At the optB88-vdW level, L10 TaIr shows an elastic constant C13 of 203.8 GPa, an elastic constant C33 of 469.8 GPa, an elastic constant C44 of 133.3 GPa, a Poisson's ratio (Hill average) of 0.327, a longitudinal speed of sound in a polycrystal of 4.694 km/s and a transverse speed of sound in a polycrystal of 2.378 km/s.

At the PBEsol level, LaCu₂Ag₃ in P6/mmm (remark: without LO-TO splitting) shows a highest zone-center phonon frequency of 240 cm⁻¹.

According to PBEsol+D3, SbNS₂Cl₆ in Immm (at a pressure of 2 GPa) has a calculated smallest direct gap of 0.508 eV.

According to r²SCAN, Cs₂ZrBr₅I in I4mm has a lowest optical phonon at the zone centre (negative if imaginary) of 22.91 cm⁻¹, a mean electronic relative permittivity of 3.321, a long-wavelength refractive index (mean over directions) of 1.822 and a birefringence (extraordinary less ordinary index) of 0.036.

At the SevenNet-0 (machine-learned potential) level, Cd₆HfO₈ in Fm-3m (remark: without LO-TO splitting) shows a highest zone-center phonon frequency of 560 cm⁻¹.

At the HISS+SOC level, GaAl3As2Sb2 in P3m1 (+1.12% shear strain between [0001] and [11-20]) shows a calculated band gap of 0.52 eV.

At the HSE06 level, HfRh₂Cu in Fm-3m shows a bulk modulus of 196 GPa.

According to r2SCAN+SOC, SnBi₄S₇ in P-3m1 (remark: doubtful: the gap is so narrow that the bands may be inverted) has a hole mass (harmonic mean over directions) of 0.638 m_e.